Simulation summary

Crystal, Symmetry, Case, Theory, Mean distance to the nearest neighbour [Å], Distance between the film's outermost nuclei [Å], Shortest distance between two atoms [Å]
orthorhombic Al3Ni2Ru (100) surface, "Cmmm, orthorhombic", slab thickness = 4.0 Å, r²SCAN, 2.481, 2.204, 2.476